beta-Si3N4, shear strain of +3.38% between the [0001] and [11-20] directions
functional: LDA
E(ε) − E(0): 3.700 meV per atom
shear stress component: 3.424 GPa